DFT results

At the BSE on r2SCAN level, H3AsO3 in R-3 shows a linear dichroism in O K-edge XAS of 2.621 Mb and a Bethe-Salpeter exciton binding energy Eb of the first O 1s absorption peak of 3.0 eV.